Simulation summary

Crystal	Case	Functional	Remark	Removal energy (at the easiest site found, with any ligands taken from the surface) [eV]
H-terminated Si(111) (one H per top Si atom) with 5.2 H per nm² replaced by I	removal of one surface atom as SiI4(g), surface unit cell of 1.15 nm²	HSE06//r²SCAN+rVV10	not checked against measurements; an upper bound	6.34